Simulation summary

Ir$_{3}$ZrGe$_{2}$Si$_{2}$ in Pm by MACE-MPA-0 (machine-learned potential) → E$_{form}$ -0.47 eV per atom
InY$_{3}$S$_{6}$ in Cmc2$_{1}$ by r²SCAN (remark: doubtful) → hole effective mass (harmonic mean over directions) 0.691 mₑ
ZnPtHfMg in P4$_{2}$/mmc, +2.4% (001) biaxial strain by LDA (VWN) → mean density of states in a window of roughly ±0.2 eV centred on E$_{F}$ 0.454 states/eV per atom
BaSi7P10 in P1 by PBEsol → cell volume per atom 20.1 Å3/atom
TiS in P-6m2 by r²SCAN → mean density of states in a window of roughly ±0.2 eV centred on E$_{F}$ 0.163 states/eV per atom, avg. Fermi velocity v$_{F}$ 2.537 10⁵ m/s
Bi$_{4}$SnS$_{7}$ in Cm by GLLB-SC → effective mass of electrons 0.31 mₑ
CdBH$_{5}$ in C2/c, -1.5% biaxial strain in (001), no Poisson relaxation by GLLB-SC → hole effective mass (harmonic mean over directions) 1.134 mₑ
ZrGeSi$_{4}$N$_{8}$ in I-4 by PET-OMat-S (machine-learned potential) (remark: doubtful: the cell is unstable against strain in DFT) → C$_{44}$ 128.2 GPa, polycrystalline Poisson's ratio ν (Hill average) 0.328, longitudinal wave speed c$_{L}$ in a polycrystal 8.626 km s⁻¹, transverse elastic wave velocity in the polycrystal 4.362 km s⁻¹, Debye temperature derived from elastic moduli 654.1 K
ordered Cd$_{0.625}$Zn$_{0.375}$Se$_{0.75}$Te$_{0.25}$ in R3m by r²SCAN+D3(BJ) (remark: doubtful: the gap is so narrow that the bands may be inverted) → effective mass of electrons 0.09 mₑ
IrF$_{2}$I$_{2}$ in Cmmm by r²SCAN+rVV10 → mean density of states in a window of roughly ±0.4 eV centred on E$_{F}$ 0.280 states/eV per atom
ordered Zn$_{0.5}$Cd$_{0.5}$CsF$_{3}$ in P4/mmm, external pressure of 3 GPa by mBEEF → computed minimum direct energy gap 5.350 eV
BiZnCu in Cmcm by rev-vdW-DF2 → cell volume per atom 20.4 Å3/atom
double perovskite WCa$_{3}$O$_{6}$, +2.4% [100] uniaxial strain, lateral dimensions fixed by MS2 (remark: doubtful) → hole effective mass (harmonic mean over directions) 4.191 mₑ
ZnBa$_{3}$As$_{2}$O in P4/mmm by SevenNet-l3i5 (machine-learned potential) → VRH shear modulus G 10.66 GPa, VRH-averaged elastic modulus E 28.05 GPa, C$_{11}$ 38.72 GPa, C$_{12}$ 11.78 GPa, C$_{13}$ 11.89 GPa, C$_{33}$ 97.42 GPa
Hf3VS8 in R-3m by LDA → mean density of states in a window of roughly ±0.4 eV centred on E$_{F}$ 0.356 states/eV per atom, near-E$_{F}$ spin polarization 62.20 %, maximum site-projected spin moment 0.866 Bohr magnetons
SnPb$_{2}$MgTe$_{4}$ in P2/m by r²SCAN → E$_{form}$ -0.55 eV per atom